Calculated properties

[DFT-HSE06] monoclinic Ga3Al3N5P in Pm, neutral nitrogen vacancy defect (site 5 of 5), vs. pure elements, 24 atoms/cell (remark: doubtful: it includes the strain energy of another functional's geometry): ΔEf = 4.17 eV
[BEEF-vdW] LaNi3GaB in P-31m, neutral Ga vacancy, 36-atom cell, from the pure elements (remark: doubtful: it includes the strain energy of another functional's geometry): ΔEf = 0.84 eV
[DFT-r2SCAN] orthorhombic Zr5Si2As in Fmmm, neutral arsenic vacancy defect, vs. pure elements, 32 atoms/cell: ΔEf = 5.74 eV
[DFT-r2SCAN] Hf4Sb2AsP in P-3m1, neutral As-on-Sb antisite, 32-atom cell, from the pure elements: ΔEf = -0.77 eV
[r2SCAN+SOC] rhombohedral Sc8C3Se4O in R-3m, neutral scandium vacancy defect (next to 3 C), vs. pure elements, 32 atoms/cell (remark: doubtful: it includes the strain energy of another functional's geometry): ΔEf = 4.93 eV
[DFT-r2SCAN] rhombohedral LiNi2IO6 in R3, neutral oxygen vacancy defect (4-fold site), vs. pure elements, 40 atoms/cell (remark: doubtful: it includes the strain energy of another functional's geometry): ΔEf = 2.98 eV
[DFT-HSE06] cubic MgYHgTl in F-43m, neutral yttrium-on-magnesium antisite, vs. pure elements, 32 atoms/cell (remark: doubtful: it includes the strain energy of another functional's geometry): ΔEf = -0.22 eV
[optB88-vdW] La2Ir4Sn3Ge in P-4m2, neutral H interstitial, 30-atom cell, from the pure elements (remark: doubtful: it includes the strain energy of another functional's geometry): ΔEf = -0.01 eV
[DFT-HSE06] triclinic Bi2S3 in P-1, neutral sulfur vacancy defect (5-fold site), supercell of 30 atoms, under sulfur-rich conditions (remark: doubtful: it includes the strain energy of another functional's geometry): ΔEf = 1.94 eV
[DFT-PBEsol] PbFCl-type NdSeF, neutral neodymium vacancy defect, vs. pure elements, 24 atoms/cell: ΔEf = 7.99 eV
[DFT-HSE06] hexagonal Ti6PtGe2 in P-62m, neutral titanium vacancy defect (13-fold site), vs. pure elements, 27 atoms/cell (remark: doubtful: it includes the strain energy of another functional's geometry): ΔEf = 3.31 eV
[DFT-r2SCAN] Mg2Pt3Ga2 in R-3m, neutral Pt-on-Mg antisite, 28-atom cell, from the pure elements: ΔEf = 1.36 eV
[r2SCAN+D3(BJ)] rhombohedral Na2TlBiI6 in R3, neutral sodium vacancy defect (site 2 of 2), vs. pure elements, 30 atoms/cell (remark: doubtful: it includes the strain energy of another functional's geometry): ΔEf = 3.65 eV
[PET-MAD-S 1.6 (machine-learned potential)] tetragonal NbW3 in P4_2/mmc, neutral niobium vacancy defect, supercell of 32 atoms, under niobium-rich conditions: ΔEf = 3.43 eV
[DFT-PBEsol] orthorhombic Cs2Mn3Se4 in Ibam, neutral interstitial manganese, vs. pure elements, 36 atoms/cell (remark: not the ground state; doubtful: it relaxed to a cell whose proportions differ from the given one's by over 8%): ΔEf = 1.05 eV
[DFT-HSE06] rhombohedral ordered Ga0.25Al0.75As in R3m, neutral aluminum vacancy defect (site 3 of 6), vs. pure elements, 48 atoms/cell (remark: doubtful: it includes the strain energy of another functional's geometry): ΔEf = 5.08 eV